We ran r²SCAN+D3(BJ)-ATM on a (11-20)-oriented surface of Li2 Na2 P2 Sr1 [No. 166] (8.8 Å film) and found that its conduction band minimum below the vacuum level is 2.25 eV.

We ran PBEsol on In1 Te4 Y5 [No. 87] and found that its V/N is 28.3 Å3/atom.

We ran PBEsol on a (11-20)-oriented surface of Cd2 Dy1 [No. 191] (7.4 Å film) (remark: doubtful) and found that its density of states N(E) averaged over approximately E_F ± 0.2 eV is 3.001 states/eV per atom.

We ran PBE0 on S substituting for O (site 3 of 4) in YLuGe2O7 [C2] (1 in 21) and found that its calculated largest energy gap near the Fermi level is 5.885 eV and its calculated energy gap between occupied and unoccupied states is 5.885 eV.

When V_Sr⁰ (14-fold site) in Ge2 Sb1 Sr5 [No. 69] (32-atom cell, from the pure elements) is calculated with r2SCAN, the formation energy E_f is 0.93 eV.

When a 2D sheet of Mo1 Nb1 Se3 Te1 [No. 31] (3 layers) is calculated with HISS (remark: doubtful), the work function is 5.86 eV.

We ran LDA on a (11-20)-oriented surface of P1 Te1 Y2 [No. 194] (4.1 Å film) and found that its work function is 3.89 eV.

We ran LAK on δ-LiAlO2 and found that its calculated E_gap is 7.53 eV.

When C3 Hf2 Ta2 [No. 12] is calculated with PET-OMAD-S (machine-learned potential), the lowest optical phonon frequency at Γ (imaginary shown as negative) is 143.1 1/cm.

We ran HSE06+D3 on a 2D sheet of As3 Bi1 S6 [No. 11] (1 layer) and found that its calculated min. direct gap is 1.629 eV.

We ran optB88-vdW on Pd1 Ru1 Zr4 [No. 123] and found that its density of states N(E) averaged over approximately E_F ± 0.4 eV is 0.807 states/eV per atom.

We ran r²SCAN+rVV10 on the (101) surface of Zr4NiGa [P4/mcc] (6.1 Å film) and found that its work function is 3.69 eV.

When V_Ta⁰ in Ge3 Ta1 Ti4 [No. 140] (32-atom cell, from the pure elements) is calculated with PET-OMAD-S (machine-learned potential), the formation energy E_f is 1.88 eV.

We ran LDA on a (100)-oriented surface of Cd1 K2 S4 Sn1 [No. 5] (7.1 Å film) and found that its conduction band minimum below the vacuum level is 3.85 eV.

When a (001)-oriented surface of Bi2 Ir1 [No. 12] (11.7 Å film) is calculated with PBEsol, the work function is 3.96 eV.

We ran HSE06+D3 on a sheet of SiSe [Cmc21] (2 layers) (remark: doubtful) and found that its electron band mass is 0.21 m_0.